Relaxed structures from a DFT study of these cases:
- a regular Si-Si bond with added 2 H near the interface of SiO2 on relaxed Si0.5Ge0.5(001)
- a regular Si-Si bond near the interface of SiO2 on relaxed Si0.5Ge0.5(001)

They can include metastable forms and reference structures, such as a clean host or a free molecule. Learned potentials proposed many of the starting structures, and made any amorphous part.

A periodic cell (Ge47H6O72Si89, charge +2), relaxed in r2SCAN:
214
Lattice="11.1006 0 0 0 11.1006 0 0.0499 0.6202 30.3851" pbc="T T T"
O 10.47 5.528 0.052
O 5.56 9.126 0.207
O 10.964 0.386 0.304
Ge 1.694 7.342 0.473
Ge 6.668 1.2 0.55
O 3.658 10.772 0.581
Si 4.675 4.755 0.717
Si 1.029 1.436 0.785
Si 6.616 6.231 0.799
Si 9.944 10.288 0.793
Si 9.659 4.482 0.964
Si 5.894 8.233 1.82
Si 2.74 0.266 1.867
Si 2.842 5.742 1.868
Ge 0.111 8.575 1.916
Ge 5.608 2.929 1.956
Si 8.261 0.167 2.051
Ge 11.053 2.994 2.13
Si 8.22 5.599 2.34
Ge 4.205 7.167 3.247
Ge 4.12 1.571 3.322
Si 1.482 4.394 3.336
Ge 9.755 7.167 3.346
Si 6.987 9.772 3.311
Si 1.523 9.884 3.325
Ge 9.61 1.575 3.477
Si 6.947 4.135 3.578
Ge 0.045 0.122 4.718
Si 2.795 2.989 4.732
Ge 0.044 5.716 4.739
Si 2.855 8.535 4.726
Ge 5.535 11.182 4.677
Ge 5.537 5.674 4.756
Si 8.373 8.506 4.762
Si 8.342 2.907 4.956
Ge 1.434 1.565 6.116
Ge 1.468 7.123 6.118
Ge 7 7.083 6.127
Si 4.166 9.875 6.139
Si 9.729 9.875 6.136
Ge 6.942 1.451 6.183
Si 4.122 4.332 6.156
Si 9.744 4.348 6.177
Ge 0.043 2.967 7.54
Ge 5.555 2.95 7.525
Si 2.774 5.69 7.531
Si 8.354 5.687 7.536
Ge 0.04 8.521 7.528
Ge 5.585 8.519 7.514
Si 2.794 11.241 7.508
Si 8.355 11.194 7.543
Ge 4.137 1.545 8.922
Ge 9.713 1.535 8.906
Si 1.434 4.33 8.927
Si 6.993 4.311 8.908
Ge 4.157 7.099 8.895
Ge 9.705 7.102 8.919
Si 1.448 9.887 8.92
Si 6.989 9.863 8.924
Si 8.361 2.949 10.286
Si 2.796 2.974 10.301
Ge 5.564 5.679 10.283
Ge 11.104 5.665 10.305
Si 2.805 8.506 10.294
Si 8.327 8.508 10.296
Ge 0.036 11.241 10.318
Ge 5.586 11.244 10.305
Ge 1.45 1.587 11.714
Ge 7.008 1.575 11.706
Si 4.152 4.33 11.68
Si 9.697 4.296 11.696
Ge 1.438 7.069 11.677
Ge 6.965 7.099 11.687
Si 4.172 9.87 11.671
Si 9.686 9.867 11.657
Si 8.314 5.66 13.04
Ge 11.07 8.471 13.004
Si 2.846 11.255 13.041
Ge 0.03 2.995 13.129
Ge 5.601 3.039 13.073
Si 2.773 5.637 13.089
Ge 5.538 8.501 13.094
Si 8.369 11.234 13.07
Si 1.39 9.876 14.277
Ge 4.255 1.573 14.435
Ge 9.706 6.991 14.422
Si 7.024 9.84 14.426
Ge 9.7 1.57 14.487
Si 6.938 4.442 14.523
Ge 4.072 7.08 14.474
Si 1.452 4.313 14.578
Si 2.623 8.513 15.731
Si 8.319 3.032 15.815
Si 8.379 8.452 15.774
Ge 0.075 11.206 15.778
Ge 5.707 11.236 15.823
Si 2.82 2.857 15.904
Ge 0.051 5.734 15.976
Ge 5.509 5.83 15.968
Ge 3.743 10.245 16.872
Si 2.001 0.836 16.978
Si 10.184 9.396 16.958
Si 0.834 7.752 17.095
Si 7.123 1.562 17.162
Ge 9.816 4.153 17.341
Si 4.212 4.257 17.255
Si 6.943 7.311 17.273
H 10.806 3.082 17.816
O 8.357 0.908 18.059
O 7.622 6.192 18.231
O 6.36 8.455 18.312
H 3.931 9.862 18.332
Si 5.484 2.631 18.425
O 3.26 5.073 18.366
O 9.781 9.823 18.502
O 1.815 0.729 18.637
O 1.055 7.659 18.744
O 4.314 1.549 18.83
Si 8.793 5.463 19.07
Si 8.893 10.987 19.19
O 0.858 5.194 19.535
Si 2.87 1.546 19.558
O 2.199 2.997 19.612
Si 2.339 4.577 19.609
O 9.821 6.616 19.597
O 6.151 3.112 19.826
Si 0.32 6.694 19.817
Si 6.529 9.091 19.794
O 7.568 10.322 19.849
O 9.827 0.663 20.283
O 5.084 9.616 20.343
O 8.1 4.779 20.377
Si 6.656 4.227 20.861
O 5.541 5.399 20.907
O 7.041 7.963 20.863
O 2.955 4.982 21.041
O 3.128 1.026 21.052
O 3.839 7.418 21.083
O 0.656 7.15 21.328
Si 4.158 5.905 21.551
Si 4.28 8.898 21.56
Si 10.375 11.386 21.762
O 2.987 9.726 22.04
O 9.89 9.863 21.981
O 0.87 11.408 22.051
Si 2.47 11.254 22.225
O 6.799 3.508 22.294
Si 6.802 7.949 22.465
O 5.374 8.682 22.766
O 9.677 1.244 22.855
Si 0.5 6.898 22.907
O 6.828 6.443 23.045
O 4.172 5.805 23.173
O 10.975 5.447 23.259
O 7.961 8.691 23.269
Si 9.501 9.095 23.332
O 10.564 7.929 23.568
O 3.009 0.651 23.674
O 1.915 7.053 23.664
Si 6.465 3.076 23.802
O 5.039 2.335 23.93
O 9.648 3.473 24.142
Si 9.158 1.96 24.192
O 7.548 1.977 24.285
Si 3.173 6.316 24.334
Si 10.042 4.969 24.48
Si 7.127 5.924 24.545
O 9.554 10.025 24.621
Si 3.967 1.426 24.713
O 6.517 4.428 24.721
O 8.73 5.877 24.739
O 2.73 5.034 25.206
O 3.902 7.375 25.32
O 9.726 1.289 25.563
O 3.044 2.43 25.584
O 6.497 6.978 25.628
Si 10.102 10.847 25.845
O 4.691 11.524 25.792
O 10.877 4.992 25.876
O 0.61 10.672 25.997
Si 3.101 3.885 26.253
Si 5.147 7.568 26.32
O 5.192 9.125 26.807
O 4.535 4.158 26.962
Si 4.462 10.556 27.065
O 9.431 10.261 27.21
O 2.874 10.399 27.317
Si 10.636 5.092 27.442
Si 1.375 10.953 27.39
O 2.044 3.9 27.466
O 1.21 1.424 27.698
O 4.946 6.695 27.686
O 9.112 5.608 27.762
Si 5.109 5.136 28.095
O 0.572 6.148 28.101
O 10.752 3.627 28.218
O 6.688 4.73 28.244
Si 1.134 2.895 28.309
O 5.019 11.168 28.507
Si 10.123 9.725 28.562
O 0.593 10.163 28.575
Si 7.956 5.48 28.848
O 10.152 8.128 28.774
Si 0.179 7.102 29.356
H 9.261 3.734 29.494
O 4.405 4.937 29.538
H 7.385 2.294 29.645
O 7.492 6.77 29.693
O 1.635 2.829 29.839
O 9.298 10.363 29.798
H 5.987 9.243 29.854
O 8.71 4.38 30.001
Si 5.085 11.352 30.122
H 2.787 8.947 30.334

A periodic cell (Ge47H6O72Si89, charge +2), relaxed in r2SCAN:
214
Lattice="11.1006 0 0 0 11.1006 0 0.0499 0.6202 30.3851" pbc="T T T"
O 10.917 0.378 0.294
O 5.354 9.158 0.386
O 3.483 10.911 0.445
Ge 1.448 7.168 0.525
Ge 6.531 1.107 0.638
Si 0.966 1.444 0.775
Si 4.693 4.788 0.761
Si 6.572 6.312 0.782
Si 9.905 10.274 0.781
Si 9.483 4.413 0.993
Si 5.81 8.318 1.731
Si 2.677 0.283 1.836
Si 2.801 5.71 1.89
Ge 5.566 2.932 2
Ge 0.039 8.575 1.954
Si 8.225 0.144 2.06
Ge 11.036 3.042 2.095
Si 8.156 5.647 2.352
Ge 4.186 7.191 3.221
Ge 4.072 1.549 3.328
Si 6.95 9.738 3.318
Si 1.508 9.878 3.314
Ge 9.574 1.595 3.448
Si 1.459 4.386 3.365
Ge 9.712 7.166 3.387
Si 6.908 4.157 3.598
Ge 0.023 0.134 4.693
Ge 5.475 5.689 4.749
Si 2.832 8.527 4.72
Ge 5.516 11.172 4.673
Si 2.762 2.967 4.75
Ge 0.018 5.715 4.757
Si 8.331 8.512 4.787
Si 8.319 2.919 4.951
Ge 1.405 1.552 6.128
Ge 1.448 7.128 6.123
Ge 6.962 7.076 6.133
Si 4.143 9.87 6.138
Si 9.707 9.884 6.129
Ge 6.918 1.455 6.173
Si 4.096 4.329 6.158
Si 9.722 4.343 6.187
Ge 0.023 2.965 7.548
Ge 5.537 2.954 7.524
Si 2.754 5.691 7.534
Si 8.329 5.686 7.537
Ge 0.023 8.533 7.525
Ge 5.562 8.52 7.52
Si 2.777 11.234 7.512
Si 8.336 11.203 7.538
Ge 4.125 1.545 8.92
Ge 9.695 1.534 8.911
Si 1.42 4.33 8.931
Si 6.977 4.309 8.912
Ge 4.14 7.098 8.9
Ge 9.688 7.107 8.912
Si 1.434 9.884 8.926
Si 6.975 9.867 8.92
Si 2.789 2.978 10.3
Si 8.35 2.951 10.29
Ge 5.554 5.682 10.285
Ge 11.092 5.672 10.303
Si 2.794 8.506 10.3
Si 8.318 8.514 10.293
Ge 0.026 11.243 10.32
Ge 5.577 11.248 10.305
Ge 1.446 1.589 11.712
Ge 7.001 1.576 11.71
Si 4.149 4.33 11.682
Si 9.693 4.298 11.695
Ge 1.432 7.069 11.681
Ge 6.959 7.102 11.684
Si 4.168 9.872 11.671
Si 9.68 9.869 11.658
Si 8.312 5.664 13.037
Ge 11.069 8.477 13.005
Si 2.847 11.262 13.039
Ge 0.032 3 13.127
Ge 5.601 3.044 13.079
Si 2.775 5.64 13.092
Ge 5.539 8.506 13.093
Si 8.368 11.238 13.072
Si 1.395 9.884 14.275
Ge 4.257 1.576 14.44
Ge 9.707 6.992 14.417
Si 7.024 9.844 14.427
Ge 9.706 1.574 14.487
Si 6.943 4.448 14.527
Ge 4.082 7.083 14.476
Si 1.461 4.313 14.578
Si 2.636 8.522 15.723
Si 8.331 3.04 15.818
Si 8.387 8.456 15.768
Ge 0.086 11.215 15.78
Ge 5.713 11.241 15.829
Si 2.832 2.865 15.914
Ge 0.061 5.738 15.966
Ge 5.522 5.84 15.977
Si 10.198 9.394 16.941
Ge 3.75 10.249 16.88
Si 2.011 0.845 16.986
Si 0.848 7.754 17.077
Si 7.143 1.563 17.163
Ge 9.836 4.161 17.338
Si 4.235 4.262 17.265
Si 6.967 7.318 17.282
H 10.831 3.094 17.815
O 8.384 0.903 18.047
O 7.656 6.203 18.239
O 6.397 8.462 18.329
H 3.94 9.858 18.339
Si 5.513 2.635 18.435
O 3.289 5.074 18.384
O 9.796 9.805 18.491
O 1.831 0.747 18.648
O 1.079 7.664 18.724
O 4.335 1.558 18.828
Si 8.83 5.471 19.071
Si 8.93 10.985 19.176
Si 2.896 1.555 19.565
O 2.229 3.007 19.647
Si 2.372 4.587 19.632
O 0.894 5.211 19.565
O 9.854 6.621 19.614
O 6.179 3.1 19.847
Si 0.355 6.716 19.816
Si 6.578 9.099 19.808
O 7.61 10.336 19.861
O 9.894 0.658 20.246
O 8.138 4.775 20.374
O 5.134 9.618 20.364
Si 6.7 4.222 20.866
O 5.585 5.394 20.919
O 7.104 7.974 20.878
O 3.173 1.021 21.052
O 2.994 5 21.06
O 3.908 7.423 21.141
O 0.712 7.219 21.312
Si 4.21 5.898 21.578
Si 4.349 8.909 21.596
Si 10.433 11.388 21.729
O 9.906 9.881 21.967
O 0.924 11.38 22.048
O 3.06 9.735 22.084
Si 2.525 11.259 22.235
O 6.859 3.525 22.312
Si 6.872 7.953 22.479
O 9.75 1.283 22.796
O 5.46 8.708 22.792
Si 0.588 6.964 22.892
O 6.857 6.44 23.056
O 11.057 5.511 23.221
O 4.224 5.763 23.201
O 8.051 8.645 23.3
Si 9.57 9.126 23.339
O 2.008 7.093 23.643
O 10.681 8.004 23.586
O 3.058 0.691 23.677
Si 6.559 3.068 23.816
O 5.144 2.317 23.96
O 9.7 3.528 24.047
Si 9.264 1.999 24.141
O 7.655 1.98 24.29
Si 3.251 6.361 24.343
Si 10.125 5.007 24.427
Si 7.213 5.934 24.543
O 9.604 10.098 24.6
Si 4.018 1.453 24.723
O 8.819 5.919 24.708
O 6.65 4.414 24.768
O 2.79 5.146 25.302
O 4.017 7.444 25.269
O 9.889 1.364 25.502
O 3.114 2.531 25.519
O 6.585 6.952 25.659
O 10.96 4.987 25.821
Si 10.19 10.911 25.817
O 4.671 11.565 25.849
O 0.685 10.671 25.99
Si 3.193 3.938 26.265
Si 5.242 7.622 26.294
O 5.333 9.172 26.748
O 4.662 4.21 26.945
Si 4.507 10.533 27.09
O 9.477 10.379 27.182
H 7.075 4.337 27.325
O 2.931 10.204 27.288
Si 10.677 4.924 27.384
Si 1.477 10.871 27.386
O 2.214 3.883 27.535
O 1.508 1.348 27.702
O 9.113 5.365 27.68
O 4.965 6.76 27.665
O 10.868 3.435 28.018
O 6.81 4.791 28.144
Si 5.129 5.229 28.089
O 0.513 6 28.166
Si 1.264 2.82 28.275
Si 10.139 9.741 28.504
O 4.991 11.159 28.533
O 10.123 8.119 28.563
O 0.617 10.142 28.557
Si 8.23 5.56 29.009
Si 11.05 7.005 29.303
O 4.56 4.952 29.548
O 7.323 6.747 29.611
H 7.307 2.254 29.73
O 1.613 2.822 29.844
O 9.323 10.291 29.781
O 9.822 6.073 30.042
H 7.931 3.411 30.123
O 8.435 4.285 30.146
H 2.47 8.679 30.13
Si 4.986 11.22 30.165

A periodic cell (Ge47H6O72Si89, charge +2), relaxed in r2SCAN:
214
Lattice="11.1006 0 0 0 11.1006 0 0.0499 0.6202 30.3851" pbc="T T T"
O 10.433 5.511 0.058
O 11.02 0.394 0.36
Ge 1.63 7.312 0.416
O 5.291 9.134 0.42
O 3.527 10.972 0.439
Ge 6.63 1.121 0.479
H 8.564 8.013 0.528
Si 4.399 4.614 0.63
H 5.385 5.734 0.604
Si 7.527 6.977 0.689
Si 1.016 1.513 0.818
Si 9.948 10.322 0.754
Si 9.558 4.436 0.89
Si 5.848 8.29 1.716
Si 2.748 0.327 1.835
Ge 5.604 2.92 1.843
Si 2.708 5.704 1.867
Ge 0.104 8.58 1.891
Si 8.226 0.163 2.022
Ge 10.972 3.032 2.137
Si 8.343 5.67 2.383
Ge 4.2 7.135 3.141
Ge 4.159 1.601 3.286
Si 1.408 4.381 3.348
Si 6.981 9.748 3.292
Si 1.531 9.901 3.262
Ge 9.575 1.566 3.437
Si 6.912 4.211 3.435
Ge 9.824 7.201 3.408
Ge 0.043 0.126 4.689
Ge 5.555 0.094 4.661
Si 2.798 2.994 4.712
Ge 5.501 5.704 4.694
Si 2.873 8.522 4.657
Ge 0.062 5.729 4.809
Si 8.378 8.54 4.774
Si 8.29 2.958 4.875
Ge 6.944 1.486 6.14
Ge 1.437 1.563 6.08
Si 4.133 4.347 6.116
Si 9.709 4.349 6.144
Ge 1.51 7.147 6.108
Ge 6.991 7.08 6.079
Si 4.165 9.874 6.084
Si 9.739 9.896 6.126
Ge 0.035 2.967 7.516
Ge 5.547 2.964 7.518
Si 2.803 5.703 7.537
Si 8.332 5.693 7.53
Ge 0.052 8.532 7.525
Ge 5.584 8.52 7.493
Si 2.798 11.235 7.491
Si 8.361 11.226 7.532
Ge 4.141 1.544 8.897
Ge 9.719 1.549 8.896
Si 1.436 4.333 8.892
Si 6.985 4.315 8.898
Ge 4.175 7.11 8.89
Ge 9.708 7.105 8.889
Si 1.457 9.889 8.907
Si 6.989 9.875 8.888
Si 2.794 2.974 10.295
Si 8.362 2.956 10.294
Ge 5.571 5.685 10.303
Ge 11.108 5.669 10.3
Si 2.81 8.509 10.306
Si 8.329 8.516 10.287
Ge 0.043 11.247 10.321
Ge 5.589 11.245 10.304
Si 9.692 9.868 11.645
Ge 1.455 1.587 11.709
Ge 7.01 1.573 11.701
Si 4.15 4.33 11.674
Si 9.705 4.302 11.69
Ge 1.444 7.065 11.67
Ge 6.977 7.107 11.684
Si 4.181 9.871 11.668
Ge 11.073 8.47 13.016
Ge 0.032 2.994 13.139
Ge 5.603 3.036 13.085
Si 2.775 5.635 13.105
Si 8.326 5.665 13.051
Ge 5.543 8.499 13.108
Si 8.377 11.231 13.079
Si 2.853 11.255 13.051
Si 1.401 9.872 14.281
Ge 4.258 1.567 14.442
Ge 9.715 6.989 14.434
Si 7.034 9.834 14.431
Ge 9.711 1.562 14.495
Si 6.946 4.443 14.526
Ge 4.078 7.078 14.484
Si 1.455 4.309 14.588
Si 2.628 8.509 15.746
Si 8.329 3.031 15.825
Si 8.383 8.445 15.789
Ge 0.086 11.196 15.794
Ge 5.713 11.229 15.832
Si 2.827 2.85 15.915
Ge 0.053 5.725 15.999
Ge 5.519 5.827 15.983
Ge 3.755 10.238 16.889
Si 2.014 0.828 16.998
Si 10.189 9.385 16.97
Si 0.84 7.745 17.116
Si 7.136 1.552 17.166
Si 4.219 4.251 17.261
Si 6.953 7.305 17.302
Ge 9.822 4.14 17.366
H 10.818 3.061 17.811
O 8.377 0.895 18.041
O 7.636 6.167 18.228
O 6.384 8.445 18.34
H 3.954 9.847 18.345
Si 5.492 2.62 18.431
O 3.27 5.078 18.356
O 9.778 9.806 18.506
O 1.83 0.723 18.65
O 4.327 1.537 18.838
O 1.063 7.655 18.757
Si 8.8 5.454 19.095
Si 8.904 10.985 19.195
O 0.869 5.186 19.515
Si 2.884 1.543 19.579
O 2.224 2.999 19.591
Si 2.354 4.58 19.61
O 9.834 6.609 19.59
O 6.183 3.121 19.802
Si 0.332 6.681 19.833
Si 6.545 9.093 19.826
O 7.569 10.339 19.844
O 9.856 0.663 20.26
O 5.093 9.612 20.348
O 8.111 4.776 20.398
Si 6.662 4.217 20.878
O 5.55 5.388 20.908
O 7.071 7.984 20.9
O 2.968 4.988 21.033
O 3.134 1.033 21.071
O 3.87 7.413 21.097
O 0.667 7.114 21.341
Si 4.173 5.899 21.572
Si 4.294 8.897 21.578
Si 10.386 11.377 21.752
O 9.883 9.854 21.943
O 2.989 9.72 22.024
O 0.88 11.393 22.046
Si 2.479 11.245 22.244
O 6.78 3.466 22.285
Si 6.82 7.969 22.51
O 9.679 1.249 22.816
O 5.389 8.709 22.781
Si 0.519 6.886 22.932
O 6.822 6.458 23.067
O 4.176 5.781 23.184
O 11.008 5.442 23.311
O 7.98 8.717 23.309
Si 9.528 9.111 23.326
O 10.576 7.932 23.549
O 3.027 0.62 23.687
O 1.945 7.065 23.655
Si 6.467 3.041 23.808
O 5.039 2.31 23.943
O 9.57 3.5 24.035
Si 9.154 1.968 24.155
O 7.545 1.926 24.26
Si 3.175 6.297 24.352
Si 10.024 4.951 24.494
Si 7.133 5.91 24.565
O 9.669 10.087 24.567
Si 3.974 1.401 24.743
O 6.552 4.4 24.703
O 8.738 5.902 24.727
O 2.686 5.009 25.186
O 3.913 7.338 25.335
O 9.765 1.34 25.523
O 3.03 2.417 25.569
O 6.492 6.926 25.661
Si 10.17 10.907 25.817
O 4.697 11.511 25.825
O 10.793 4.876 25.908
O 0.675 10.783 25.997
Si 3.106 3.873 26.239
Si 5.149 7.531 26.357
O 5.237 9.097 26.773
O 4.564 4.175 26.88
O 9.482 10.272 27.146
Si 4.497 10.506 27.088
O 2.906 10.289 27.29
Si 1.452 10.939 27.408
O 2.108 3.89 27.492
Si 10.532 4.954 27.485
O 4.9 6.669 27.715
O 1.409 1.386 27.83
O 9.013 5.417 27.836
Si 5.039 5.103 28.108
O 0.458 6.077 28.081
O 10.8 3.5 28.185
Si 1.2 2.887 28.341
O 6.57 4.684 28.421
Si 10.148 9.736 28.51
O 0.628 10.114 28.537
O 5.011 11.109 28.531
O 10.113 8.141 28.755
Si 7.903 5.355 29.008
Si 0.094 7.054 29.313
O 4.155 4.835 29.452
H 7.401 2.262 29.632
O 7.492 6.812 29.623
O 9.365 10.474 29.715
O 1.639 2.917 29.901
O 8.513 4.434 30.223
Si 5.027 11.215 30.158
H 2.769 8.896 30.342

A periodic cell (Ge47H6O72Si89, charge +2), relaxed in r2SCAN:
214
Lattice="11.1006 0 0 0 11.1006 0 0.0499 0.6202 30.3851" pbc="T T T"
H 2.75 8.334 0.021
O 10.473 5.599 0.148
O 10.891 0.294 0.404
O 5.365 9.208 0.411
O 3.539 10.992 0.427
Ge 6.652 1.152 0.49
Ge 1.691 7.326 0.455
Si 0.915 1.425 0.729
H 2.926 2.941 0.714
Si 3.908 4.047 0.671
H 5.719 5.617 0.734
Si 6.919 6.5 0.735
Si 9.881 10.194 0.84
Si 9.574 4.472 0.882
Si 5.897 8.377 1.716
Si 2.712 0.341 1.793
Ge 5.636 2.923 1.888
Si 2.785 5.73 1.9
Ge 0.125 8.534 1.946
Si 8.211 0.167 2.056
Ge 10.999 3.031 2.079
Si 8.315 5.671 2.366
Ge 4.257 7.163 3.154
Ge 4.143 1.584 3.283
Si 1.419 4.39 3.333
Si 6.975 9.778 3.333
Si 1.542 9.906 3.268
Ge 9.602 1.584 3.419
Ge 9.792 7.186 3.41
Si 6.93 4.206 3.473
Ge 0.045 0.129 4.688
Si 2.789 2.99 4.707
Ge 5.508 5.698 4.715
Si 2.883 8.522 4.662
Ge 5.521 11.19 4.686
Ge 0.04 5.707 4.796
Si 8.369 8.534 4.786
Si 8.305 2.937 4.888
Ge 6.938 1.478 6.144
Ge 1.433 1.564 6.085
Si 4.124 4.341 6.117
Ge 1.497 7.137 6.088
Ge 6.989 7.076 6.097
Si 4.152 9.866 6.111
Si 9.736 9.899 6.124
Si 9.708 4.339 6.159
Ge 0.034 2.962 7.526
Ge 5.544 2.964 7.519
Si 2.791 5.703 7.532
Si 8.332 5.69 7.541
Ge 0.05 8.528 7.52
Ge 5.581 8.516 7.509
Si 2.788 11.237 7.502
Si 8.355 11.22 7.538
Ge 4.137 1.545 8.901
Ge 9.712 1.547 8.901
Si 1.431 4.335 8.896
Si 6.979 4.314 8.902
Ge 4.163 7.106 8.892
Ge 9.706 7.107 8.892
Si 1.447 9.887 8.911
Si 6.986 9.873 8.897
Si 2.79 2.977 10.298
Si 8.357 2.958 10.299
Ge 5.562 5.685 10.306
Ge 11.105 5.672 10.305
Si 2.804 8.511 10.309
Si 8.326 8.514 10.294
Ge 0.034 11.245 10.326
Ge 5.585 11.248 10.309
Ge 1.449 1.589 11.709
Ge 7.005 1.576 11.704
Si 4.144 4.331 11.679
Si 9.7 4.306 11.694
Ge 1.439 7.068 11.673
Ge 6.97 7.106 11.686
Si 4.175 9.874 11.67
Si 9.685 9.87 11.651
Ge 11.069 8.473 13.018
Ge 0.029 2.999 13.142
Ge 5.598 3.039 13.089
Si 2.769 5.639 13.107
Si 8.318 5.668 13.058
Ge 5.538 8.503 13.109
Si 8.37 11.238 13.083
Si 2.849 11.262 13.053
Si 1.394 9.88 14.28
Ge 4.254 1.573 14.448
Ge 9.711 6.996 14.434
Si 7.028 9.84 14.431
Ge 9.704 1.57 14.498
Si 6.938 4.444 14.534
Ge 4.071 7.084 14.482
Si 1.452 4.315 14.592
Si 2.623 8.519 15.742
Si 8.323 3.035 15.834
Si 8.382 8.457 15.786
Ge 0.081 11.205 15.792
Ge 5.707 11.232 15.836
Si 2.827 2.86 15.924
Ge 0.047 5.732 15.998
Ge 5.505 5.831 15.984
Ge 3.745 10.246 16.89
Si 2.008 0.838 16.997
Si 10.183 9.4 16.977
Si 0.833 7.757 17.105
Si 7.126 1.554 17.173
Si 4.21 4.265 17.283
Si 6.943 7.314 17.279
Ge 9.816 4.154 17.371
H 10.811 3.079 17.825
O 8.355 0.901 18.068
O 7.626 6.184 18.215
O 6.363 8.46 18.303
H 3.94 9.859 18.346
Si 5.49 2.63 18.443
O 3.247 5.079 18.375
O 9.784 9.829 18.514
O 1.818 0.731 18.648
O 1.063 7.67 18.743
O 4.307 1.566 18.842
Si 8.791 5.481 19.088
Si 8.891 10.988 19.216
O 0.846 5.214 19.537
Si 2.863 1.556 19.581
O 2.183 3.005 19.603
Si 2.323 4.587 19.626
O 9.821 6.644 19.576
O 6.221 3.086 19.812
Si 0.318 6.719 19.828
Si 6.524 9.079 19.801
O 7.563 10.311 19.851
O 9.823 0.67 20.296
O 5.074 9.6 20.325
O 8.099 4.807 20.389
O 7.028 7.935 20.849
Si 6.678 4.197 20.884
O 5.511 5.315 20.921
O 3.127 1.034 21.066
O 2.93 4.986 21.055
O 3.876 7.391 21.096
O 0.647 7.205 21.322
Si 4.154 5.874 21.587
Si 4.287 8.884 21.563
Si 10.379 11.4 21.785
O 2.993 9.715 22.02
O 9.835 9.9 22.012
O 0.88 11.369 22.029
Si 2.477 11.239 22.237
O 6.875 3.449 22.286
Si 6.793 7.913 22.459
O 5.393 8.701 22.756
O 9.748 1.302 22.866
Si 0.506 6.942 22.909
O 6.753 6.405 23.021
O 10.944 5.5 23.207
O 4.148 5.769 23.199
O 7.981 8.597 23.253
Si 9.483 9.103 23.361
O 1.932 7.071 23.635
O 10.614 8.001 23.591
O 3.012 0.631 23.681
Si 6.523 3.013 23.8
O 5.143 2.186 23.858
Si 9.266 1.979 24.246
O 9.793 3.479 24.237
O 7.656 1.998 24.331
Si 3.167 6.34 24.358
Si 10.059 5.025 24.473
Si 7.081 5.882 24.525
Si 4.005 1.411 24.698
O 6.482 4.381 24.686
O 8.684 5.847 24.651
O 9.44 10.03 24.651
O 2.7 5.103 25.267
O 3.916 7.421 25.292
O 3.138 2.53 25.458
O 9.844 1.255 25.577
O 6.474 6.925 25.617
O 10.881 5.232 25.846
O 4.651 11.533 25.829
Si 10.097 10.791 25.869
O 0.588 10.473 25.988
Si 3.164 3.921 26.249
Si 5.154 7.579 26.318
O 5.261 9.141 26.741
O 4.601 4.234 26.928
Si 4.47 10.516 27.08
O 2.882 10.242 27.285
O 9.419 10.265 27.251
Si 1.401 10.846 27.34
Si 10.589 5.039 27.408
O 1.323 1.344 27.479
O 2.151 3.813 27.483
O 4.901 6.746 27.692
O 9.082 5.533 27.775
O 10.75 3.48 27.867
Si 1.101 2.793 28.121
Si 5.084 5.198 28.127
O 0.567 5.963 28.208
O 6.63 4.816 28.399
O 4.981 11.137 28.515
Si 10.144 9.686 28.568
O 0.592 10.209 28.601
O 10.255 8.083 28.663
Si 7.989 5.462 28.952
Si 0.184 7.032 29.353
O 4.235 4.977 29.483
O 7.642 6.928 29.616
H 7.457 2.326 29.678
O 1.391 2.688 29.699
O 9.303 10.21 29.849
O 8.595 4.497 30.137
Si 5.041 11.269 30.137
